r2SCAN predicts that orthorhombic La4MgZn3 (space group Pmmm) has a principal component of the electric field gradient at the magnesium site of -0.41 ×10²¹ V/m², an electric field gradient asymmetry η at the magnesium nucleus of 0.59, a size of the Mg NMR quadrupolar coupling CQ of 1.98 MHz and a highest Mg NQR frequency of 0.562 MHz.
r2SCAN predicts that Zr2Tc (space group Cmcm) has a principal component of the electric field gradient at the technetium site of 5.32 ×10²¹ V/m², an electric field gradient asymmetry η at the technetium nucleus of 0.56, a size of the Tc NMR quadrupolar coupling CQ of 16.6 MHz and a highest Tc NQR frequency of 2.69 MHz.